1. amorphous Ga-Zn oxide (Ga:Zn = 5:1), Ga atom (bonded to 5 O at 1.89 to 2.09 Å), defect-free, quenched sample 8: HSE06 on r²SCAN geometries (remark: such values missed their lab check; a learned potential made the glass) ⁷¹Ga QCC (C_Q) -7.5 MHz